Calculated properties

DFT (PBEsol) gives ordered Ge0.3125Si0.6875 (Pm, monoclinic) (+0.5% (001) biaxial strain) a mean electron effective mass of 0.27 m_e.
optB88-vdW predicts that HfPtS4 (P2/m, monoclinic) (+1.6% equibiaxial strain in (001), other strain components zero) (remark: doubtful: the k-points may have missed a band edge, or a crossing of bands) has a mean electron effective mass of 0.45 m_e.
mBJ gives CdZnAl4O8 (F-43m, cubic) a mean electron effective mass of 0.40 m_e.
rev-vdW-DF2 predicts that ordered W0.5Mo0.5Se2 (P-3m1, trigonal) has a mean electron effective mass of 0.58 m_e.
rev-vdW-DF2 gives Sn3SSe5 (P3m1) a mean electron effective mass of 0.28 m_e.
DFT (PBEsol) predicts that ordered Ge0.5Si2.5N4 (Pm, monoclinic) (+2.4% (010) biaxial strain) (remark: doubtful) has a mean electron effective mass of 0.78 m_e.
DFT (PBEsol) predicts that titania(B) has a mean electron effective mass of 2.00 m_e. Experiment gives TiO2 (anatase, I41/amd) an electron mass of 1 m_e (approximate).
rev-vdW-DF2 gives NaLiNb2O6 (R3, rhombohedral) (+1.2% (0001) biaxial strain) a mean electron effective mass of 1.39 m_e.
PBEsol+D3(BJ) gives Al3Se2S (Cm, monoclinic) (remark: doubtful) a mean electron effective mass of 0.44 m_e.
DFT-LDA gives ScInO3 (R3c, rhombohedral) a mean electron effective mass of 0.40 m_e.
revPBE+D3(BJ) predicts that ZnPb3O4 (P4mm, tetragonal) has a mean electron effective mass of 0.38 m_e.
LDA+U gives karrooite (MgTi2O5) (Cmcm) (remark: doubtful) a mean electron effective mass of 2.22 m_e.
DFT (PBE) predicts that Ba2ScNbO6 (P4/mmm) (remark: doubtful) has a mean electron effective mass of 0.45 m_e.
DFT (PBEsol) gives HfSiC2 (R3m, rhombohedral) (remark: doubtful) a mean electron effective mass of 0.44 m_e.
DFT (PBEsol) predicts that Ga2AlSb3 (P3m1, trigonal) (remark: doubtful: the gap is so narrow that the bands may be inverted) has a mean electron effective mass of 0.02 m_e.
PBE+D3 gives Zn4SnSiO8 (F-43m, cubic) a mean electron effective mass of 0.23 m_e.